{"compound": "S_Al at the Al₃Sc(111)//Ti(0001) CSL interface", "system": "areal solute density 1/0.87 nm⁻², commensurate 1:4 surface cells, θ = 0°, ε(Ti) = -1.6%, -1.6%", "method": "RPBE", "remark": "not checked against measurements; an idealized interface, with no sites tried inside the Ti", "solute binding energy at the most stable site relative to a substitutional site in bulk Al₃Sc, negative if bound [eV]": -1.17}
{"compound": "substitutional W on the Sc site at the Σ5 (210)[001] symmetric tilt grain boundary in L1₂-ordered Al₃Sc", "system": "Γ = 1/1.12 atoms/nm²", "method": "DFT-PBEsol", "remark": "not checked against measurements", "solute binding energy at the most stable site relative to a substitutional site in bulk Al₃Sc, negative if bound [eV]": -0.40}
{"compound": "Ti substituting for Al at the coincidence interface of Al3Sc(111) with O-terminated α-quartz SiO2(0001)", "system": "substituting on the most open Al site, one solute atom per 0.87 nm², matched at 3:4 surface cells, rotated by 30°, SiO2 strained by 1.7% and 1.7%", "method": "DFT-r2SCAN", "remark": "not checked against measurements; an idealized interface, with no sites tried inside the SiO2; the partner has distorted; a lower structure may exist", "energy of the segregated solute minus that of the solute on a substitutional site in bulk Al₃Sc [eV]": 0.15}
{"compound": "Cl substituting for Al at the coincidence interface of Al3Sc(111) with N-terminated WC-type TaN(0001)", "system": "one solute atom per 0.87 nm², matched at 1:4 surface cells, rotated by 0°, TaN strained by -1.6% and -1.6%", "method": "RPBE", "remark": "not checked against measurements; an idealized interface, with no sites tried inside the TaN", "solute binding energy at the most stable site relative to a substitutional site in bulk Al₃Sc, negative if bound [eV]": -0.88}